Calculated properties

| formula | space group | case | theory | remark | result |
|---|---|---|---|---|---|
| TiVRhGa | F-43m, #216 | Ag_Rh defect, 1 in 8 | TASK | - | net magnetic moment of the simulation cell (spin only) 26 μ_B; max. atomic spin moment m_s 2.535 μ_B |
| Ru5Rh | C2/m | (100) surface, 4.7 Å film | r²SCAN | - | E_vac − E_F 4.56 eV |
| YIr₆Ge₃Si | P-6m2, #187 | - | r²SCAN | - | a 7.115 Å; lattice parameter c 3.854 Å |
| Zr₄TiAl₃ | Fmmm, #69 | - | GGA-PBEsol | - | N(E) within ~0.4 eV of E_F 0.990 states/eV per atom; spin polarisation in the vicinity of the Fermi level 0.33 %; max. atomic spin moment m_s 0.095 μ_B |
| Hf₂Zr₂WC₅ | R3m, #160 | Ti_Hf defect (site 2 of 2), 16.7% Ti | r2SCAN-L | doubtful: the cells may differ in a second way, such as a distortion that only some of them made, so their differences needn't come from the stated change | N(E) within ~0.4 eV of E_F 0.207 states/eV per atom |
| PtPdNi₂ | R-3m, #166 | (11-20) surface plane, 5.3 Å film | GGA-PBEsol | - | E_vac − E_F 4.97 eV |
| CrWN₂ | Cm, #8 | neutral Nᵢ defect, 32-atom cell | vdW-DF-cx | - | N(E) within ~0.4 eV of E_F 0.498 states/eV per atom; spin polarisation in the vicinity of the Fermi level 0.34 %; net magnetic moment of the simulation cell (spin only) 2.761 μ_B; max. atomic spin moment m_s 2.099 μ_B |
| NaSrVF₆ | P312, #149 | neutral vanadium self-interstitial, 27-atom cell | r²SCAN | - | greatest distance moved by any host atom 0.362 Å |
| TiPSe | - | film with its surfaces parallel to the (001) planes, about 12 Å thick (on the ordered crystal's own axes), with S for the outermost Se | GGA-PBEsol | - | N(E) within ~0.2 eV of E_F 0.462 states/eV per atom |
| KReF₆ | Fm-3m, #225 | - | GGA-PBEsol | - | formation energy per atom -2.39 eV/atom |
| Rb5Au3O2 | Pbam | (100) surface, 11.0 Å film | HISS | - | valence band maximum below the vacuum level 3.78 eV |
| MgCdTe2 | I-42d | - | r²SCAN | - | directionally averaged hole effective mass (harmonic mean) 0.350 mₑ; polycrystalline shear modulus in the Voigt-Reuss-Hill approximation 13.75 GPa; Hill Young's modulus E_H 36.89 GPa; C11 49.58 GPa; C12 33.10 GPa; C13 33.21 GPa |
| Mn₂As₂O₇ | C2/m, #12 | (110) surface plane, 10.4 Å film | r²SCAN | not the ground state | valence band maximum below the vacuum level 5.73 eV |
| LuInTeSe | Cm, #8 | - | HSE | - | formation energy per atom -1.23 eV/atom |
| CuPbAsS₃ | Pmn2₁, #31 | neutral Hᵢ defect, 24-atom cell, from the pure elements | r2SCAN+rVV10 | doubtful: it includes the strain energy of another functional's geometry | ΔE_f 0.78 eV |
| Cd₃Zn₂S₂Te₃ | R3m, #160 | (11-20) surface plane, 6.4 Å film | r²SCAN | - | calculated minimum direct energy gap 2.063 eV |
| SrMgZn2F8 | Cmmm | (100) surface, 10.1 Å film | r2SCAN+D3(BJ) | - | calculated minimum direct energy gap 4.431 eV |
| Hf₂CoAl₃ | P6₃/mmc, #194 | neutral Bᵢ defect, 36-atom cell | HSE | - | N(E) within ~0.4 eV of E_F 0.386 states/eV per atom; spin polarisation in the vicinity of the Fermi level 9.64 %; net magnetic moment of the simulation cell (spin only) 10.22 μ_B; max. atomic spin moment m_s 1.711 μ_B |
| CaV₂Ga₄ | I4/mmm, #139 | (101) surface plane, 12.1 Å film | r²SCAN | - | N(E) within ~0.2 eV of E_F 0.611 states/eV per atom |
| Ag5Cu4 | P31m | (10-10) surface, 16.5 Å film | r²SCAN | - | surface formation energy 1.13 J/m² |
| In5AsSb4 | R-3m | (11-20) surface, 4.2 Å film | HSE | - | E_vac − E_F 4.58 eV |
| HfVO₄ | Pmmm, #47 | (001) surface plane, 10.0 Å film | HSE | doubtful: it includes the strain energy of another functional's geometry | surface formation energy 0.73 J/m² |
| CsRbBr2F2 | I4mm | (100) surface, 10.4 Å film | GGA-PBEsol | - | surface formation energy 0.22 J/m² |
| AlSnS₂ | R-3m, #166 | neutral Al_Sn defect, 28-atom cell | r²SCAN | - | average displacement of first-nearest-neighbor atoms away from the defect site -0.465 Å; greatest distance moved by any host atom 0.474 Å |